Calculated properties

When the barium nickel manganese oxide BaNi$_3$Mn$_4$O$_{12}$ (R-3, no. 148) is calculated with PBE+U, the computed gap between occupied and unoccupied bands at the sampled k-points (may overestimate the band gap, reported as 0 below 0.1 eV) is 0.00 eV.

We ran rev-vdW-DF2 on ordered SnS$_{0.5}$Se$_{0.5}$ (Pmn2$_1$, no. 31) and found that its calculated density is 5.579 g/cc, its mean nearest-neighbor separation is 2.716 Å, its unit-cell parameter a is 4.108 Å, its cell parameter along the b axis is 11.46 Å, its lattice parameter c is 4.406 Å and its mean bond length between the Sn site and its 3 nearest neighbours is 2.746 Å.